First-principles data

1. clean Si(001)-2×1, band of the symmetric stretch of H bonded to two Si (one mode per cell) at the reacting site after the step Si2H6(g) → Si2H5* + H* (at the two atoms of one dimer (bare Si and bare Si)), 2.4 nm² cell: r2SCAN+rVV10 (remark: not checked against measurements; the product may have lower forms) infrared intensity I⊥ (per cell, field perpendicular to the surface plane) 13 km/mol
2. adsorbate-free W(110) surface, ordered monolayer of the phosphonic acid C7H9O3P (R-PO(OH)2 → RPO3H* + ½ H2, R = benzyl), 4.72 × 10¹⁴ molecules/cm², 2 per cell: r2SCAN+rVV10 on rev-vdW-DF2 geometries (remark: this kind of calculation missed its lab check; such changes were mostly too negative) coating-induced work function change -2.73 eV
3. α-quartz SiO2(10-10) surface with 7.6 vicinal Si-OH groups per nm², etch step (*O)SiF3 + HF(g) → *OH + SiF4(g) (HF breaking the last Si-O back bond, with a neighbouring group of the surface as the proton's relay; once the site has reacted with 2 HF), lateral cell size: 1.31 nm²: HSE06-D3(BJ)//r2SCAN+rVV10 with a ωB97M-V cluster correction (remark: r2SCAN+rVV10 missed its lab check on barriers; a higher saddle may lie on the way; other bonds change too; the saddle covers only a later part of the step) E_act (adsorbed reactants → TS) 0.81 eV, E(TS) − E(separated reactants) 0.24 eV
4. NH2NH(ads) → NH2N(ads) + H(ads) on the Ir(100) surface: harmonic transition-state theory on RPBE//rev-vdW-DF2 decadic logarithm of the forward rate coefficient in s⁻¹ at 200 °C 6.0, decadic logarithm of the forward rate coefficient in s⁻¹ at 300 °C 7.5, decadic logarithm of the forward rate coefficient in s⁻¹ at 400 °C 8.6, log10 of the reverse rate constant in s⁻¹ at 300 °C, per site at unit coverages 2.8
5. clean Si-Co-Si trilayer-terminated CoSi2(111), surface Si atom (bonded to 3 Co and 2 Si, and to O of the adsorbate; 0.1 Å below the adsorbate-free surface's top heavy atom; one of 2 alike) beside intact adsorbed RuO4, areal coverage of 0.91 per square nanometer: PBEsol ΔSCF on r2SCAN+rVV10 geometries (remark: its lab check passed, but had no case like this; partly dissociated, with a bond stretched by over 18%; may be in another magnetic state; at best metastable, as a reacted form is lower; a bond of the surface opens) Si 2p3/2 BE (vs. EF, one-point calibration to experiment) 99.77 eV, Si 2p3/2 core-level shift with respect to the substrate line 0.19 eV
6. non-crystalline In-Zn oxide of metal composition In:Zn = 5:1, In atom (bonded to 5 O; 3.75 Å from the defect) at an O vacancy (charge 0; the missing O was bonded to 2 In and 1 Zn; nearest metals Zn at 1.7 Å, In at 2.1 Å, In at 2.5 Å, Zn at 2.7 Å and In at 3.0 Å): HSE06 on r2SCAN geometries (remark: such values missed their lab check, which had only other elements; a learned potential made the glass; it may ionize in a larger cell) ¹¹⁵In nuclear quadrupole coupling constant (C_Q) 248 MHz
7. wurtzite-type Al0.75Sc0.25N doped with calcium on 4.17% of the cation sites and oxygen on 4.17% of the anion sites, stress-free, one Al34Sc12Ca2N46O2 SQS, most favourable unconstrained ferroelectric reversal path identified in a cell of 48 f.u.: r2SCAN+rVV10 (remark: not checked against measurements) ferroelectric switching energy barrier 69.9 meV per formula unit
8. the reaction Al(CH2CHCH2)(N(CH3)2)2* → Al(CH2CHCH2)(N(CH3)2)* + N(CH3)2* on Al-terminated Ni2Al3(10-11): rev-vdW-DF2 (remark: this method puts whole depositions too far uphill) ΔE_rxn (species adsorbed separately) -0.62 eV